Calculated properties

Q: What does a photovoltaic cell's simulation (drift-diffusion, with HSE06's gap and AMSET on r2SCAN's bands) give for BeZn₂P₂ (No. 137) (light: sun, lifetime: 1, gap: HSE06, bands: semilocal)?
A: The solar cell efficiency is 8.6 %, the Voc (solar illumination) is 0.76 V, the short-circuit current density Jsc normalized to solar irradiance is 151 mA/W and the fill factor (FF) under sunlight is 75 %.

Task: estimate the r2SCAN+rVV10 result for F-43m CuBr(110) on F-43m BeTe(110).
Answer: work of separation (WoS) 0.791 J/m², minimum atom–atom distance between film and substrate 2.31 Å and interface dipole potential -0.172 eV